Relaxed structures from a DFT study of In on As's site near the interface of HfO2 on In-terminated InAs(001)

They can include metastable forms and reference structures, such as a clean host or a free molecule. Learned potentials proposed many of the starting structures, and made any amorphous part.

A periodic cell (As79H4Hf84In97O190, charge +3, net moment 1 μB), relaxed in HSE06:
454
Lattice="12.2171 12.2171 0 -12.2171 12.2171 0 -0.5656 0.4822 28.2393" pbc="T T T"
In -6.502 9.615 -0.003
O -11.404 12.904 0
O 1.048 12.908 0.033
In 5.886 15.417 0.134
In 0.26 21.817 0.102
In -0.273 2.802 0.218
In -3.247 16.375 0.348
In -3.64 6.845 0.409
In 0.069 14.874 0.391
In -6.611 15.667 0.424
In -2.885 11.854 0.471
In 9.314 11.893 0.589
In 2.715 6.448 0.724
In -9.38 12.411 0.683
In 2.77 18.728 0.736
In 2.95 12.23 0.775
As -1.593 7.941 1.603
As 1.138 4.631 1.732
As 4.571 7.947 1.732
As 7.337 17.063 1.685
As -1.428 20.158 1.714
As 7.366 10.725 1.823
As -4.856 10.782 1.774
As 1.351 16.791 1.79
As -7.693 7.997 1.865
As -1.609 13.609 1.916
As 4.625 13.843 1.923
As 10.405 13.837 1.919
As 1.397 10.577 2.016
As -7.747 13.873 2.066
As 1.401 23 2.109
In -3.132 15.377 3.13
In -0.358 6.235 3.228
In 9.037 9.232 3.248
In 2.766 3.235 3.294
In -3.205 9.263 3.255
In 3 15.381 3.326
In 8.829 15.504 3.284
In -0.213 18.324 3.262
In -6.201 12.304 3.45
In 12.003 12.349 3.441
In 5.904 18.511 3.363
In 2.961 9.169 3.499
In -9.274 9.263 3.528
In -0.071 12.161 3.474
In 5.985 12.286 3.474
In 5.658 6.565 3.616
As -1.794 4.718 4.837
As 1.292 7.633 4.839
As -4.734 7.795 4.848
As 1.418 13.858 4.843
As -4.694 13.974 4.798
As -1.745 16.873 4.817
As 1.305 19.883 4.838
As 1.328 1.698 4.894
As 4.324 4.72 4.865
As 7.552 7.773 4.892
As -1.753 10.758 4.903
As 10.443 10.792 4.882
As 7.468 13.902 4.909
As 4.394 16.972 4.888
As -7.761 10.842 4.986
As 4.443 10.775 4.973
In -0.144 15.37 6.349
In -0.184 21.476 6.349
In -0.224 3.219 6.379
In -3.272 6.252 6.394
In -0.182 9.227 6.374
In -6.225 9.292 6.445
In 2.883 12.345 6.426
In -9.35 12.387 6.408
In -3.219 12.383 6.372
In 8.98 12.353 6.429
In -6.278 15.425 6.353
In 5.908 15.425 6.409
In -3.217 18.39 6.413
In 2.834 18.44 6.43
In 2.798 6.22 6.461
In 5.992 9.291 6.481
As -1.721 7.744 7.921
As 4.393 7.751 7.914
As -4.71 10.844 7.949
As 1.362 10.762 7.887
As -7.834 13.938 7.902
As -1.672 13.869 7.892
As 4.369 13.908 7.936
As 10.527 13.874 7.917
As 1.291 16.937 7.947
As -4.808 16.95 7.918
As 7.413 16.973 7.927
As -1.704 19.958 7.898
As 4.399 19.985 7.904
As 1.365 23 7.872
As 1.269 4.725 7.98
As 7.503 10.812 8.001
In -3.219 3.236 9.372
In -9.318 9.29 9.446
In -0.181 12.274 9.392
In -6.323 12.361 9.389
In 5.882 12.351 9.424
In -3.211 15.428 9.362
In -0.17 24.505 9.392
In 2.848 3.222 9.461
In -0.219 6.297 9.522
In 5.888 6.257 9.477
In -3.205 9.262 9.486
In 2.89 9.278 9.463
In 2.834 15.432 9.468
In -0.203 18.495 9.5
In 5.886 18.488 9.476
In -3.192 21.438 9.503
As -4.766 13.919 10.824
As 7.458 13.919 10.821
As -10.92 13.865 10.908
As 1.277 13.856 10.907
As -1.794 4.781 10.99
As 4.309 4.807 11.011
As -4.793 7.771 11.03
As 1.329 7.829 11.047
As -1.576 10.698 10.991
As -7.777 10.804 10.959
As 4.425 10.785 10.979
As -1.808 16.995 10.967
As 4.305 17.027 11.005
As -4.797 19.964 11.037
As 1.35 20.033 11.021
As -1.552 22.898 10.976
In -3.262 12.268 12.201
In 8.976 12.261 12.169
In -6.232 15.504 12.333
In 5.985 15.507 12.316
In -0.253 3.19 12.389
In -9.366 12.343 12.376
In 2.825 12.33 12.381
In -0.286 15.393 12.373
In -3.281 6.284 12.612
In 2.798 6.333 12.624
In -6.263 9.323 12.594
In 5.955 9.31 12.597
In -3.298 18.471 12.62
In 2.796 18.541 12.63
In 0.005 21.541 12.743
In -0.028 9.343 12.762
As -7.753 13.914 13.702
As -2.003 13.921 13.748
As 4.485 13.883 13.66
As 10.246 13.908 13.719
As -4.546 10.833 13.932
As 7.706 10.812 13.896
As 1.264 4.614 14.029
As 1.249 16.798 13.995
As 7.334 16.912 14.116
As -1.62 19.859 14.143
As -1.655 7.692 14.182
As -7.919 7.933 14.181
As 4.27 7.952 14.183
As -10.678 11.024 14.214
As 1.481 11.054 14.236
As -4.915 16.909 14.154
In 6.006 12.378 15.105
In -6.265 12.378 15.155
In 3.072 15.362 15.223
In -0.363 0.414 15.255
In -0.416 12.654 15.319
In -9.131 15.428 15.289
In -0.661 5.602 15.51
In -3.707 14.963 15.512
In 8.561 14.994 15.466
In -0.696 17.729 15.476
In -6.692 18.305 15.508
In 5.575 18.28 15.496
In -2.865 9.519 15.647
In -2.794 21.715 15.576
In 3.195 9.743 15.932
In -8.969 9.698 15.952
O -1.098 23.001 15.979
O -2.074 4.168 16.095
O -1.188 10.825 16.058
O -2.136 16.346 16.122
O 3.921 17.076 16.086
O 3.905 4.904 16.247
O 5.124 10.84 16.182
O -7.093 10.831 16.26
O 6.669 13.911 16.447
O -5.608 13.929 16.493
O 2.651 13.934 16.597
O -9.412 13.991 16.692
O -0.124 1.952 16.778
O -0.199 14.188 16.832
H -3.981 9.31 16.94
H 8.368 9.358 16.911
O -2.871 13.959 17.226
O 9.415 14.003 17.158
O 1.539 9.275 17.318
O 1.603 21.475 17.311
O -3.686 18.79 17.521
O -1.308 8.359 17.617
O -1.218 20.556 17.563
O -0.391 5.402 17.694
O 5.628 6.371 17.656
O -3.776 6.535 17.658
Hf -0.308 10.126 17.746
O -0.419 17.563 17.66
O 5.615 18.52 17.652
Hf -0.251 22.322 17.688
Hf -1.474 3.25 17.793
O -8.081 9.035 17.832
O 4.092 9.11 17.798
Hf -1.541 15.455 17.841
Hf -10.758 13.867 18.028
Hf 1.424 13.925 18.045
Hf 5.669 10.402 18.115
Hf 3.877 17.472 18.088
Hf 3.975 5.275 18.234
Hf -6.554 10.358 18.204
O -11.374 11.915 18.283
O 0.752 11.962 18.338
Hf -6.416 14.03 18.321
Hf 5.858 14.009 18.282
O 7.526 11.471 18.447
O 4.702 15.551 18.367
Hf -1.923 18.934 18.427
Hf -1.977 6.729 18.508
O 10.143 10.928 18.52
O 4.879 12.294 18.506
O -7.471 15.635 18.532
O -2.129 10.911 18.646
O -4.707 11.4 18.55
O -7.321 12.277 18.566
O 2.273 16.111 18.561
O 2.352 3.958 18.688
O 6.998 8.955 18.728
Hf 9.086 12.747 18.736
O 2.297 18.73 18.694
O 2.38 6.533 18.834
Hf -3.176 12.725 18.831
Hf -5.041 19.13 18.846
Hf -5.134 6.808 18.981
O -5.307 8.88 18.98
O -2.448 4.591 19.133
Hf 2.556 8.726 19.076
Hf 2.573 20.877 19.086
O 0.151 3.091 19.163
O 0.07 15.329 19.239
O -2.492 16.824 19.158
O -4.72 14.225 19.328
O 7.573 14.262 19.269
Hf 0.778 5.179 19.448
Hf 0.78 17.373 19.408
O -2.154 2.132 19.626
Hf 8.664 9.985 19.6
O 0.428 9.64 19.686
Hf -3.607 9.97 19.743
O -9.647 13.473 19.71
O 2.579 13.521 19.695
O -2.243 14.363 19.674
O 0.447 21.826 19.669
O -9.312 10.554 19.805
O 2.862 10.614 19.776
O -3.135 20.015 19.776
O -3.212 7.779 19.877
O -5.009 17.323 19.892
O -0.484 6.85 20.001
O -0.453 19.046 19.955
O -4.987 5.076 20.068
O 4.305 17.319 20.09
O -7.923 7.896 20.223
O 4.279 7.959 20.183
O 5.356 10.43 20.198
Hf 3.472 15.408 20.247
O -6.873 10.427 20.281
Hf -3.803 15.748 20.324
Hf 8.479 15.738 20.308
Hf -10.99 11.483 20.386
Hf 1.174 11.526 20.42
Hf -8.862 15.362 20.384
O -7.672 17.366 20.449
Hf -7.979 12.084 20.521
Hf 4.196 12.084 20.468
O 11.74 12.528 20.531
O -7.268 14.074 20.534
O 5.049 14.05 20.468
O 9.017 11.824 20.615
O -0.525 12.555 20.645
O -3.254 11.849 20.773
O 2.136 4.961 21.019
O 2.045 17.108 21.016
O -5.341 19.602 21.049
Hf -0.639 2.377 21.059
O 1.753 7.885 21.13
Hf -0.759 14.627 21.139
O 1.783 20.069 21.106
Hf -0.125 20.61 21.218
O -2.007 21.755 21.213
Hf -0.129 8.452 21.265
O -2.051 9.545 21.27
O -0.261 4.5 21.382
Hf 3.34 6.616 21.406
Hf 3.387 18.708 21.429
O -5.383 7.292 21.486
Hf -6.66 8.877 21.54
Hf 5.536 8.938 21.509
O -0.444 16.763 21.502
O 7.66 9.772 21.562
O 1.372 2.556 21.733
O -4.596 9.751 21.738
O 2.589 12.215 21.838
Hf -5.75 17.671 21.832
O -9.596 12.159 21.855
O 1.132 14.772 21.889
O -5.408 15.63 21.918
Hf -3.452 20.169 21.902
O -2.464 3.232 21.964
O -3.375 5.825 22.042
Hf -3.402 7.937 22.017
Hf 10.565 11.538 22.001
O 5.672 12.226 22.006
O -6.412 12.343 21.956
O -2.621 15.461 22.018
O 6.943 15.494 22.018
Hf -1.685 11.523 22.114
O -3.667 18.031 22.121
O 0.341 10.466 22.18
O 0.362 22.671 22.177
O 3.708 15.114 22.274
Hf 6.841 17.506 22.318
O -8.455 15.212 22.424
O 5.052 6.741 22.57
O -1.414 7.442 22.647
O 3.848 9.062 22.584
Hf 5.474 14.15 22.596
Hf -6.698 14.201 22.624
O 4.928 17.831 22.566
O -1.535 19.588 22.598
O -0.888 1.19 22.694
O -1.17 13.437 22.742
Hf -1.636 5.15 22.769
O -8.071 8.048 22.812
Hf 1.427 4.444 22.892
Hf 1.239 16.736 22.909
Hf -1.882 17.298 22.852
Hf 7.248 11.486 23.063
O 9.024 12.477 23.055
Hf -5.109 11.368 23.188
Hf 2.287 13.722 23.232
O 2.885 5.769 23.286
O -6.707 10.097 23.262
Hf -9.904 13.647 23.25
O 2.587 18.137 23.312
O 6.081 9.82 23.538
O -3.228 12.194 23.481
O 0.132 5.685 23.777
Hf 9.854 14.217 23.838
O -0.138 17.864 23.917
O -3.77 20.372 23.899
O -3.663 8.052 23.982
Hf -2.496 14.137 24.038
O -1.489 22.898 24.026
O -1.081 3.564 24.065
O -1.391 10.619 24.079
O -8.164 13.222 24.115
O -5.489 13.34 24.114
O 4.081 13.306 24.082
O 6.722 13.298 24.067
O -5.8 17.503 24.133
O -1.334 15.771 24.244
O 1.822 3.125 24.341
O -5.292 5.309 24.315
O 0.943 12.662 24.313
O 1.812 15.437 24.307
Hf 0.605 22.802 24.335
Hf 0.712 10.615 24.375
O -11.177 12.606 24.404
Hf 4.368 18.412 24.43
Hf 4.475 6.172 24.542
Hf 4.159 9.333 24.502
Hf -8.046 9.261 24.582
O -2.371 5.742 24.656
O 0.34 8.613 24.689
Hf -1.762 20.015 24.745
O 0.212 20.799 24.688
Hf -1.673 7.856 24.796
O -9.601 10.53 24.783
O -2.644 17.98 24.768
O 2.732 10.701 24.876
O 7.996 10.916 24.897
O 8.46 15.213 24.903
O -3.943 15.344 24.882
O -4.533 10.515 25.009
O 3.084 7.714 25.118
O -6.562 7.801 25.094
O 5.599 7.814 25.141
Hf 7.18 9.104 25.292
O 3.044 19.891 25.263
O 4.021 16.821 25.436
O -1.619 13.168 25.549
O 10.6 13.205 25.465
Hf -4.419 17.2 25.507
O -8.095 16.789 25.621
Hf -0.649 4.833 25.679
Hf -4.808 8.546 25.729
Hf -2.653 11.181 25.654
Hf -3.98 4.87 25.839
Hf -0.791 17.006 25.844
O 5.223 10.506 25.93
Hf 9.8 11.301 25.858
Hf 7.103 13.999 25.949
O -2.574 9.123 26.044
Hf -8.348 12.234 26.024
Hf 3.953 12.323 25.974
Hf -5.253 14.048 26.02
O 1.346 5.361 26.133
Hf 1.292 7.397 26.079
O -7.249 10.428 26.076
Hf 1.204 19.594 26.098
O -2.761 21.211 26.072
O -0.713 6.839 26.224
O 1.205 17.568 26.233
Hf 2.482 3.677 26.328
O 0.215 11.112 26.321
Hf 0.34 13.203 26.27
Hf -11.91 13.285 26.267
Hf 2.446 15.903 26.287
O -0.873 19.06 26.265
O -0.103 23.34 26.277
O 2.438 13.677 26.382
O -9.827 13.661 26.539
O 0.229 3.14 26.571
O -4.151 6.739 26.61
O 0.239 15.312 26.572
O -4.01 12.735 26.679
O -6.973 13.465 26.692
O 5.352 13.513 26.688
O 8.34 12.743 26.794
O 6.919 15.833 26.92
O -2.163 4.359 26.965
O -5.188 15.887 27.029
O -4.208 18.436 27.136
O 7.032 9.078 27.328
H 2.877 6.737 27.353
O -2.026 16.508 27.422
H 2.819 18.906 27.362
O 0.989 8.431 27.748
O -5.346 8.864 27.667
O -2.132 11.152 27.658
O 3.613 11.48 27.82
O 0.946 20.663 27.75
O -8.751 11.502 27.889
In -3.487 20.263 27.92
O -2.19 23.226 27.864
O 3.353 16.199 27.97
In 5.308 10.161 28.116
O -9.165 16.22 28.14
In -0.418 9.998 28.176

A periodic cell (As79H4Hf84In97O190, charge +2), relaxed in HSE06:
454
Lattice="12.2171 12.2171 0 -12.2171 12.2171 0 -0.5656 0.4822 28.2393" pbc="T T T"
In 0.232 9.587 0.015
In -6.393 9.724 -0.002
O -11.29 12.959 0.024
In 0.276 21.877 0.034
O 2.544 14.827 0.091
In -0.184 2.803 0.248
In -3.552 6.955 0.4
In -2.733 11.95 0.522
In 9.339 11.91 0.477
In 0.493 14.569 0.485
In 2.79 6.523 0.709
In 2.987 12.393 0.669
In -2.904 16.035 0.659
In -9.356 12.382 0.813
In 2.669 18.887 0.904
As -4.911 4.996 1.621
As 1.208 4.68 1.712
As -1.527 8.007 1.651
As 4.689 7.862 1.842
As 7.372 10.834 1.78
As -4.775 10.901 1.787
As 4.64 14.079 1.813
As 1.166 16.981 1.845
As -1.424 20.325 1.809
As -7.675 8.14 1.86
As -1.594 13.863 1.878
As 10.388 13.864 1.86
As 1.528 10.688 2.041
As -7.664 13.936 2.073
As 1.345 22.995 2.138
In -3.389 3.381 3.193
In -0.287 6.281 3.235
In 2.935 15.584 3.25
In 2.857 3.368 3.314
In -6.315 6.42 3.348
In -3.172 9.335 3.264
In 8.961 9.359 3.319
In -0.061 12.258 3.421
In 11.982 12.427 3.434
In 6.071 12.5 3.356
In -4.062 16.391 3.375
In -0.278 18.478 3.403
In 3.083 9.211 3.499
In -6.131 12.383 3.496
In -6.133 18.413 3.456
In -9.252 9.353 3.573
As 1.366 1.766 4.842
As -1.779 4.77 4.795
As 1.333 7.731 4.83
As 1.411 13.985 4.787
As -4.671 14.112 4.806
As -1.881 17.006 4.839
As 4.332 4.836 4.919
As -4.717 7.875 4.852
As 7.477 7.899 4.927
As -1.741 10.877 4.884
As 10.443 10.89 4.908
As 4.493 10.969 4.879
As 7.509 14.035 4.896
As 4.392 17.078 4.861
As 1.311 20.008 4.908
As -7.74 10.941 5.009
In -0.2 3.274 6.346
In -0.162 9.324 6.342
In -0.219 15.461 6.276
In -3.249 6.307 6.368
In 5.965 9.441 6.437
In 8.975 12.447 6.437
In -9.355 12.472 6.42
In -3.217 12.501 6.361
In 2.88 12.452 6.357
In -6.33 15.46 6.374
In 5.9 15.52 6.374
In 2.832 18.511 6.438
In -0.193 21.587 6.394
In 2.802 6.305 6.468
In -6.218 9.361 6.453
In -3.232 18.586 6.452
As -1.679 1.736 7.914
As -4.801 4.824 7.906
As -7.814 7.831 7.909
As -1.704 7.817 7.89
As 4.4 7.863 7.898
As -10.847 10.871 7.9
As -4.695 10.919 7.94
As 1.386 10.858 7.857
As -1.667 13.959 7.895
As 4.362 13.994 7.903
As -4.825 17.046 7.897
As 1.253 16.999 7.908
As 1.261 4.791 7.974
As 7.487 10.914 8.005
As -7.857 13.99 7.953
As -1.701 20.08 7.958
In -3.226 15.531 9.334
In -3.237 3.291 9.361
In -9.327 9.341 9.447
In 2.893 9.358 9.449
In -0.168 12.349 9.371
In -6.327 12.404 9.396
In 5.865 12.441 9.412
In 2.811 15.503 9.426
In -0.188 24.572 9.406
In 2.821 3.287 9.478
In -6.331 6.321 9.465
In -0.236 6.348 9.511
In 5.882 6.338 9.457
In -3.199 9.316 9.463
In -0.205 18.558 9.491
In -3.222 21.541 9.523
As -4.751 13.979 10.793
As 7.437 13.987 10.836
As 1.283 1.694 10.925
As 1.286 13.925 10.903
As -1.823 4.828 10.983
As 4.312 4.87 11.004
As -4.792 7.814 11.014
As 1.343 7.872 11.021
As -1.555 10.746 10.964
As -7.783 10.836 10.964
As 4.43 10.859 10.98
As -1.792 17.052 10.97
As 4.293 17.074 10.987
As -4.799 20.027 11.048
As 1.335 20.088 11.028
As -1.574 22.973 11.002
In -3.248 12.321 12.155
In 8.938 12.316 12.192
In -6.228 15.544 12.304
In 5.952 15.557 12.335
In -0.303 3.214 12.375
In -9.388 12.361 12.376
In 2.828 12.397 12.378
In -0.27 15.454 12.384
In -3.322 6.306 12.613
In 2.786 6.364 12.618
In -6.269 9.347 12.581
In 5.944 9.363 12.601
In -3.278 18.529 12.612
In 2.79 18.585 12.611
In -0.014 9.369 12.732
In -0.026 21.583 12.749
As -7.718 13.903 13.651
As -1.976 13.95 13.726
As 4.442 13.958 13.715
As 10.214 13.935 13.75
As -4.515 10.849 13.873
As 7.667 10.876 13.938
As 1.251 4.607 13.986
As 1.259 16.863 14.035
As -1.63 7.671 14.136
As -4.877 16.931 14.121
As -7.952 7.974 14.178
As 4.293 7.954 14.176
As -10.713 11.05 14.225
As 1.52 11.063 14.213
As 7.281 16.947 14.16
As -1.639 19.918 14.183
In -6.226 12.374 15.108
In 5.933 12.412 15.156
In -9.157 15.36 15.206
In -0.411 0.398 15.278
In -0.383 12.654 15.262
In 3.053 15.442 15.318
In -0.705 5.523 15.451
In -3.654 15.014 15.484
In 8.485 14.972 15.489
In -0.652 17.829 15.544
In -6.658 18.285 15.48
In 5.48 18.31 15.514
In -2.826 9.52 15.556
In -2.864 21.75 15.618
In 3.227 9.714 15.924
In -9.029 9.714 15.96
O -1.132 10.809 15.979
O -2.129 4.109 16.086
O 3.909 4.859 16.066
O -2.072 16.402 16.128
O -1.157 23.006 16.057
O -7.101 10.823 16.193
O 5.11 10.849 16.241
O 3.87 17.13 16.291
O -5.55 13.897 16.451
O 6.576 13.966 16.499
O -9.567 13.918 16.572
O 2.791 14.026 16.747
O -0.198 1.908 16.807
O -0.129 14.18 16.803
H 8.276 9.289 16.938
H -3.904 9.357 16.87
O 9.329 13.931 17.193
O -2.802 14.01 17.169
O 1.575 9.248 17.275
O 1.56 21.467 17.334
O -3.697 6.575 17.465
O -1.244 8.328 17.542
O -0.424 5.326 17.626
O 5.603 6.283 17.638
O -1.289 20.54 17.64
Hf -0.277 10.092 17.671
O -0.39 17.588 17.748
O 5.582 18.63 17.653
O -3.775 18.726 17.651
Hf -0.288 22.302 17.749
Hf -1.533 3.189 17.785
O 4.111 9.044 17.797
O -8.118 9.078 17.847
Hf -1.464 15.473 17.822
Hf -10.788 13.883 18.025
Hf 3.856 5.234 18.07
Hf -6.555 10.393 18.12
Hf 1.434 13.847 18.07
Hf 5.647 10.355 18.175
O -11.433 11.911 18.339
O 0.816 11.904 18.295
Hf -6.37 13.992 18.28
Hf 5.775 14.059 18.33
O -7.531 15.528 18.341
Hf 3.939 17.528 18.27
Hf -1.936 6.697 18.395
O 2.262 3.862 18.538
O -2.103 10.897 18.525
O 7.511 11.361 18.525
O -4.71 11.465 18.456
O -7.352 12.274 18.509
O 4.896 12.287 18.55
Hf -1.975 18.913 18.515
O 10.098 10.886 18.625
O 4.732 15.674 18.588
O 2.281 6.489 18.686
Hf -3.145 12.731 18.727
Hf -5.04 6.912 18.792
O -5.229 8.953 18.754
Hf 9.034 12.689 18.8
O 2.351 16.213 18.791
O 2.306 18.758 18.777
O 6.891 8.856 18.942
Hf 2.544 8.645 19.045
Hf -5.144 19.006 18.956
O -2.48 4.574 19.103
Hf 2.571 20.878 19.122
O 0.069 3.049 19.189
O 0.152 15.308 19.21
O -2.468 16.793 19.159
O -4.653 14.239 19.263
O 7.494 14.194 19.312
Hf 0.738 5.1 19.385
Hf 0.796 17.42 19.534
O 0.421 9.57 19.629
Hf -3.568 9.973 19.645
O -2.16 14.329 19.64
O 9.979 14.327 19.63
O -5.028 5.042 19.713
Hf 8.614 9.924 19.699
O -9.633 13.48 19.682
O 2.574 13.511 19.736
O 0.468 21.793 19.71
O -3.181 7.742 19.767
O 2.876 10.548 19.769
O -9.336 10.559 19.831
O -0.475 6.791 19.91
O -3.23 19.963 19.867
O -0.51 19.052 20.032
O 4.296 5.071 20.064
O -5.005 17.262 20.064
O 4.278 7.868 20.158
O -6.876 10.415 20.223
O 5.309 10.409 20.24
Hf -8.762 15.384 20.237
Hf -3.744 15.7 20.306
Hf 8.456 15.719 20.265
O 4.211 20.111 20.296
Hf 1.185 11.42 20.407
Hf -11.029 11.484 20.413
Hf 3.355 15.372 20.431
Hf -8.011 12.091 20.476
Hf 4.201 12.074 20.491
O -7.173 14.052 20.458
O 4.943 14.063 20.537
O 4.55 17.4 20.506
O -3.214 11.823 20.613
O -0.455 12.537 20.577
O 11.673 12.476 20.595
O 8.966 11.805 20.752
O 2.037 4.853 20.968
Hf -0.75 2.332 21.108
O -5.455 7.346 21.076
O 1.745 7.833 21.064
Hf -0.659 14.596 21.094
Hf -0.174 8.352 21.186
O -2.052 9.51 21.177
O 2.155 17.228 21.158
O 1.732 19.99 21.275
Hf -0.117 20.623 21.302
O -2.046 21.709 21.256
O -0.45 4.478 21.397
Hf 3.339 6.485 21.367
O -5.391 19.493 21.427
Hf -6.697 8.941 21.525
Hf 5.546 8.854 21.474
O -0.276 16.716 21.464
O -4.598 9.716 21.639
Hf 6.4 17.533 21.604
O 7.629 9.716 21.656
Hf 3.399 18.836 21.748
O 1.151 2.492 21.823
O 2.598 12.132 21.844
O -9.618 12.17 21.838
O 1.336 14.761 21.836
Hf -3.508 7.865 21.916
O 5.785 12.277 21.91
O 6.822 15.586 21.894
O -2.624 3.152 21.97
O -3.698 5.706 21.98
Hf -1.711 11.516 22.008
O -6.522 12.251 22.002
O -5.29 15.468 22.031
O -2.509 15.457 21.971
Hf -3.399 20.132 22.003
O 0.338 10.377 22.107
Hf 10.541 11.458 22.091
O -3.419 18.035 22.103
Hf -5.432 17.496 22.216
O 0.329 22.65 22.215
O -8.517 15.073 22.272
O -1.568 7.308 22.511
O 3.767 15.179 22.462
O -7.325 17.864 22.485
Hf -6.752 14.124 22.621
Hf 5.52 14.129 22.61
O -1.111 1.135 22.71
O 4.079 8.089 22.711
O -1.069 13.415 22.681
O -1.417 19.625 22.688
Hf 1.221 4.46 22.835
Hf -1.91 5.032 22.768
O -8.302 8.399 22.78
Hf -1.685 17.314 22.834
O 5.183 18.356 22.912
Hf 1.425 16.651 23.012
Hf 7.158 11.343 23.092
Hf -5.094 11.357 23.23
O -3.289 12.326 23.158
Hf -9.951 13.669 23.226
O 2.581 5.856 23.257
O 5.622 9.988 23.269
Hf 2.322 13.603 23.284
O -6.503 9.921 23.391
O 9.053 12.135 23.428
O 2.89 17.862 23.613
O -0.128 5.628 23.775
O -3.748 8.007 23.891
O -1.491 10.633 23.924
Hf -2.507 14.155 23.868
O 0.052 17.794 23.923
O 4.117 13.136 24.022
O 6.806 13.301 24.019
Hf 9.739 14.101 23.977
O -3.672 20.339 23.969
O -1.234 3.466 24.082
O -8.17 13.274 24.108
Hf 0.594 10.498 24.25
O 0.901 12.541 24.216
O -5.544 13.229 24.163
O -1.285 15.752 24.179
O -1.434 22.611 24.16
O 1.76 3.168 24.26
O -11.271 12.593 24.32
O -5.487 17.548 24.261
Hf 4.338 6.106 24.383
O 1.811 15.293 24.436
Hf 0.71 22.769 24.422
Hf 4.114 9.208 24.489
O 0.239 8.502 24.585
Hf -8.015 9.195 24.648
O -2.558 5.654 24.659
Hf -1.749 7.712 24.715
O 2.624 10.546 24.718
O -2.484 17.985 24.693
O -9.489 10.605 24.833
Hf -1.66 20.12 24.802
O 0.4 20.747 24.757
O 7.723 10.558 24.934
O 8.372 15.248 24.942
O -3.898 15.261 24.929
Hf 4.67 18.211 24.894
O 5.562 7.726 25.026
O -4.389 10.578 25.002
O 6.407 17.307 25.093
O 3.023 7.628 25.186
O -6.535 7.778 25.215
O -1.714 13.109 25.4
O -8.172 16.709 25.386
O 3.162 19.819 25.443
Hf 7.228 8.648 25.549
O 10.584 13.094 25.513
Hf -0.741 4.766 25.668
Hf -4.734 8.602 25.713
Hf -2.513 11.139 25.733
Hf 9.561 11.165 25.705
Hf -4.152 17.229 25.728
Hf -0.826 16.988 25.812
Hf 3.904 12.159 25.947
Hf -4.038 4.829 26.019
O -2.556 9.048 25.957
O 5.002 10.311 25.989
Hf -8.339 12.253 25.992
Hf -5.136 14.008 25.98
Hf 7.021 13.988 25.968
O 1.257 5.331 26.109
Hf 1.204 7.361 26.068
O -7.17 10.511 26.083
O -0.087 11.009 26.143
Hf 0.233 13.116 26.125
Hf 2.404 3.659 26.217
O -0.803 6.779 26.2
Hf 1.277 19.502 26.188
O -2.665 21.252 26.184
Hf -11.907 13.209 26.28
O 2.348 13.492 26.256
O 1.183 17.443 26.308
O -0.804 19.045 26.264
O -9.842 13.665 26.375
O 0.228 23.322 26.355
O 0.194 3.101 26.534
O -0.03 15.183 26.539
Hf 2.264 15.717 26.456
O 4.052 16.709 26.455
O -4.087 6.796 26.614
O 5.239 13.462 26.557
O -4.312 19.056 26.562
O 8.205 12.627 26.667
O -3.974 12.692 26.741
O -6.976 13.651 26.712
O -2.182 4.337 27.04
O -2.49 16.735 27.034
O -5.277 15.839 27.142
O 7.075 15.639 27.187
H 2.813 6.658 27.329
O 7.032 9.139 27.505
O -5.255 8.964 27.647
H 2.738 18.772 27.588
O 0.974 8.45 27.717
O -2.138 11.061 27.738
O 10.088 11.118 27.71
O 3.598 11.494 27.848
O 0.95 20.666 27.775
O -8.674 11.632 27.896
O -8.96 16.145 27.933
O 0.404 13.008 28.086
In -7.134 15.313 28.131
In -3.457 20.291 28.06
In 5.219 10.087 28.221
In 5.288 16.108 28.197
